DFT results

AuCuSnSb [P3m1]
functional: DFT-PBE
calculated density: 9.526 g/cm3
⟨d_NN⟩: 2.730 angstrom
a-axis length: 4.344 angstrom
length of lattice vector c: 5.344 angstrom
average Sb-site bond length (6 nearest neighbors): 2.845 angstrom